DFT results

- bcc Mo(110) / 7 atomic planes of N-terminated rock-salt TiN(111) / fcc Cu(111) junction, listed from the bottom up, matched at 10:9:12 surface cells, strained by up to 1.9%, each crystal's close-packed rows turned from the last one's by 0° then 29°: r²SCAN (remark: an idealized interface) d between underlying molybdenum and TiN 1.26 Å, d_min(Mo-N) between the bottom Mo and the TiN 2.08 Å, d_min(Mo-Ti) between the bottom Mo and the TiN 2.97 Å
- hydroxylated rutile SnO2(110), with 4.7 terminal OH and 4.7 bridging OH per nm², reaction O-H* + HfCl4 → O-HfCl3* + HCl (first ligand exchange), 1.29 nm² cell: transition-state theory on rev-vdW-DF2//r2SCAN+rVV10 (remark: r2SCAN+rVV10 missed its lab check on barriers; a higher saddle may lie on the way; a more strongly bound state lies off this path; sensitive to the slab's thickness; the products lie above the transition state) log₁₀ of the first-order rate constant for reaction from the adsorbed state, in s⁻¹, at 100 °C 4.7, log₁₀ of the first-order rate constant for reaction from the adsorbed state, in s⁻¹, at 200 °C 6.2, log₁₀ of the first-order rate constant for reaction from the adsorbed state, in s⁻¹, at 300 °C 7.2, log₁₀ of the first-order rate constant for reaction from the adsorbed state, in s⁻¹, at 400 °C 7.9
- a free-standing (110) film of 7 cation layers cut from monoclinic (P21/c) HfO2, bare: HSE06 on r2SCAN+rVV10 geometries (remark: not checked against measurements; the k-mesh can miss a band edge) electron affinity (EA) from the bulk conduction band minimum, higher-vacuum-level face 1.28 eV, electron affinity E_vac − EC (bulk EC, lower of the two faces' vacuum levels) 1.22 eV
- a-HfO₂-coated a-InGa₃Zn₂O₈, O atom (bonded to 3 Hf at 2.05 to 2.11 Å; 4.0 Å from the defect's centre; 3.9 Å into the amorphous HfO2 from the interface) at an O vacancy (charge +2; 5.8 Å into the amorphous HfO2 from the interface) in a stack: HSE06 ΔSCF (remark: atoms' shifts narrowly missed their lab check; one small model of the interface) O 1s chemical shift relative to the same atom in the absence of the defect 0.54 eV
- cyclo[CH(O)CHCHCHCHCH]_ad + O_ad → cyclo[CCHCH(O)CHCHCH]_ad + OH_ad on the (101̄5) surface of Ru: RPBE//rev-vdW-DF2 ΔE‡ from the separately adsorbed reactants 1.38 eV
- F⁻-assisted hydrolysis of the Si–N bond in the silicon nitride cluster model Si(OH)₃-NH₂ in aqueous solution, 3 further explicit waters, etchant at 1 mol/L, an alternative to the lowest path found, associative path: LC-ωPBE-D3(BJ)/SMD//B3LYP-D4 (remark: this method missed its lab check; ωB97M-V's Si-N barriers are far below those from measured etch rates) effective activation Gibbs energy at 25 °C (maximum rise above the lowest preceding minimum, reactants included) 55.8 kJ/mol
- GeSi₃ in P4̄m2, Pd interstitial, an ordered alloy: r²SCAN (remark: may be far off, from a poor partition) Bader charge of the Pd atom in charge state 0 -0.39 e
- H-covered Si(110), reaction Si3H8(g) + H* → SiH3* + Si2H6(g) (exchange with a surface group; the molecule's Si atom gives one of its own H atoms to the leaving group, and takes the surface's) at a surface Si atom, 1.25 nm² cell: rev-vdW-DF2//r2SCAN+rVV10 (remark: not checked against measurements) Ea from the adsorbed state 1.66 eV, transition state energy with respect to the isolated reactants 1.30 eV, reverse activation barrier measured from the adsorbed final state 1.67 eV, overall kinetic barrier for reaction and desorption (largest cumulative climb between any state and a later one) 1.66 eV
- gaseous Si(CH3)3(NHSi(OH)3): ωB97X-D3(BJ) μ 1.17 D
- Tl-doped In₂O₃ (Ia-3, 6.25% of In sites substituted, 1.9×10²¹ cm⁻³), periodic array of neutral dopants, site beside 6 O, at the undoped r2SCAN lattice, site symmetry 2, no spin-orbit coupling: TASK on r2SCAN geometries (remark: not checked against measurements; another form is close in energy, and other methods may prefer it) ΔE_VBM (doped minus undoped, host cores aligned) 0.014 eV, unfolded spectral weight of the valence band maximum 98 %, Tl character of the VBM 1.3 %, CBM energy of the doped crystal relative to the pristine CBM, after alignment at the host cores -0.226 eV, CBM spectral weight 95 %, percentage contribution of thallium to the conduction band minimum (CBM) 12 %
- decomposition of chemisorbed or physisorbed CHNH₂ to surface-bound CNH₂ and H on Hf/N-terminated HfN(100): optB88-vdW//rev-vdW-DF2 (remark: not checked against measurements; the program warned about an electronic state) reaction energy with each species adsorbed separately 0.42 eV
- In₂O₃ in the amorphous phase, O atom (bonded to 3 In at 2.07 to 2.19 Å), defect-free, quenched sample 4: LAK on r2SCAN geometries (remark: such values missed their lab check; a learned potential made the glass) ¹⁷O quadrupole coupling C_Q (eQV_zz/h) 5.61 MHz